[SCAN+rVV10] Mg4Te3S [Cm]: formation energy per atom = -1.11 eV/atom
[GAM] K3HCl2 [P-3m1]: formation energy per atom = -1.32 eV/atom
[WC] Ag2 Be1 Sn1 Te4 [I-42m] (remark: doubtful: it includes the strain energy of another functional's geometry): formation energy per atom = -0.11 eV/atom
[BLYP] Au1 C2 Sb1 Ti4 [P-6m2] (remark: doubtful: it includes the strain energy of another functional's geometry): formation energy per atom = -0.68 eV/atom
[MS1] Mo1 Nb6 Sn1 [Pm-3]: formation energy per atom = -0.14 eV/atom
[r2SCAN] Ti6In2C [P4/mmm]: formation energy per atom = -0.44 eV/atom
[HSE06] Ba3TiSn2O9 [P-3m1]: formation energy per atom = -2.58 eV/atom
[PBEsol] Au1 Cl4 Cs5 [I4/mmm]: formation energy per atom = -1.64 eV/atom
[HSE06] hexagonal FeGe: formation energy per atom = 0.00 eV/atom
[PET-OMat-S (machine-learned potential)] As2 In3 Sb1 [P63mc]: formation energy per atom = -0.17 eV/atom
[HSE06] Al1 Sc4 Zr1 [P4/mmm] (remark: doubtful: it includes the strain energy of another functional's geometry): formation energy per atom = -0.15 eV/atom
[r2SCAN] Ag3 Al4 Cu1 Mg4 [P2/m]: formation energy per atom = -0.15 eV/atom
[PBEsol] Pt2 Ta1 [Immm]: formation energy per atom = -0.77 eV/atom
[r2SCAN] Ga5 N1 P4 [Imm2]: formation energy per atom = -0.44 eV/atom
[PBEsol] Ba1 Cu1 Si1 [P-6m2]: formation energy per atom = -0.29 eV/atom
[RPA@r2SCAN] Rh1 Ru1 Ta2 [Fm-3m]: formation energy per atom = -0.26 eV/atom
[r2SCAN] YZnAs [P-6m2]: formation energy per atom = -0.86 eV/atom
[TPSS] Sc4 Zn1 Zr1 [P4/mmm] (remark: doubtful: it includes the strain energy of another functional's geometry): formation energy per atom = -0.10 eV/atom
[vdW-DF3-opt1] Au1 Ir1 S2 [R-3m] (remark: doubtful: it includes the strain energy of another functional's geometry): formation energy per atom = -0.42 eV/atom
[MACE-MPA-0 (machine-learned potential)] Ac1 Bi1 Rb2 S4 [P2/m]: formation energy per atom = -1.34 eV/atom
[MS1] S1 Sc4 [R-3m]: formation energy per atom = -0.72 eV/atom
[r2SCAN] Ag1 Cu2 Ta1 [Fm-3m]: formation energy per atom = 0.24 eV/atom
[WC] Al7 Mg1 Sr2 [P-4m2] (remark: doubtful: it includes the strain energy of another functional's geometry): formation energy per atom = -0.26 eV/atom
[r2SCAN+rVV10] Pt1 Si1 Zn1 [F-43m]: formation energy per atom = -0.44 eV/atom